Computed values

| Formula | Symmetry | System | Method | Result |
|---|---|---|---|---|
| CoAl3 | P63/mmc | +1.5% uniaxial strain along [0001] | MEAM (force field) | energy difference ΔE with respect to the unstrained lattice 1.755 meV per atom; σ (uniaxial, tension positive) 2.575 GPa |
| Ti3Te4 | P63/m | - | LDA | density of states N(E) averaged over approximately EF ± 0.4 eV 0.644 states/eV per atom; arithmetic mean of the Voigt and Reuss shear moduli 39.15 GPa; VRH Young's modulus 95.12 GPa; second-order elastic constant C11 93.32 GPa; second-order elastic constant C12 32.19 GPa; second-order elastic constant C13 36.01 GPa |